Calculated properties

Task: estimate the r²SCAN+rVV10 with HSE06 band edges result for Ibam SiS2(010) on I4/mmm Cs2HgO2(001).
Answer: valence band discontinuity ΔE_v (positive if higher in SiS2) -2.87 eV and conduction band discontinuity ΔE_c (positive if higher in SiS2) -2.41 eV

Task: estimate the r²SCAN+rVV10 result for SrF2(110)/ferroelectric orthorhombic ZrO2(110).
Answer: ideal work of separation 1.30 J m⁻², minimum atom–atom distance between film and substrate 2.09 Å and interface dipole -1.17 eV

Task: estimate the DFT (r2SCAN) result for a-HfO2 covered by Sn3Bi (remark: a learned potential made the glass).
Answer: work function of the separated electrode 4.22 eV and work of separation W_sep without relaxation 0.531 J m⁻²

Q: What does r²SCAN+rVV10 give for Ba2Nb5O9(001)/Ru(10-10)?
A: The ideal work of separation is 2.79 J m⁻², the minimum atom–atom distance between film and substrate is 2.19 Å and the contact potential difference Φ(Ba2Nb5O9) − Φ(Ru) is -1.81 eV.